Calculations on ordered Hf0.25Zr0.75Se2 (P1, triclinic) with DFT (r2SCAN) yield a V/N of 23.2 Å³ per atom.